Formula; System; Theory; Remark; Result
bond cleavage in CNH2* yielding CNH* and H* on the Mo/N-terminated (001) facet of β-phase Mo2N; -; optB88-vdW//rev-vdW-DF2; the same calculation in rev-vdW-DF2 missed its lab check; reaction barrier measured from the adsorbed reactant 1.33 eV
monoclinic P21/c HfO2; polar-phase (111) in-plane lattice, ε_∥ = -2%, this phase in its lowest-energy epitaxial orientation; DFT-r2SCAN; "not checked against measurements; the monoclinic phase is strongly distorted"; total energy relative to the ferroelectric orthorhombic (Pca2_1) film -7.0 meV per formula unit
W(CH3C(CH2)(CH3)N)((CH3)3CN) adsorbed on W(110); -; RPBE//rev-vdW-DF2; "the same calculation in rev-vdW-DF2 missed its lab check; a ligand is bound by another atom than usual"; formation energy relative to W(s), CH4(g), NH3(g) and H2(g) 7.19 eV
Mo solute at the (10-12)[1-210] STGB in hcp Ru; solute in place of Ru, solute density per area 5.84 nm⁻²; DFT-r2SCAN; -; "nearest-neighbor Mo-Ru distance (shortest) 2.57 angstrom; shortest Mo-Mo contact 2.70 angstrom; Bader-analysis charge state of the molybdenum solute (negative = electrons gained) 0.69 e; Δδ_n (normal expansion, relative to clean GB) 0.05 angstrom"